r²SCAN predicts that a (0001)-cut slab of Cu2Sn3 (approximately 8 Å thick, with Ag on the outermost Cu sites) has a work function of 3.83 eV.

r²SCAN gives the Au2RhSc3 (101) surface [P4/mmm, No. 123] (t_film = 9.4 Å) a work function of 3.48 eV.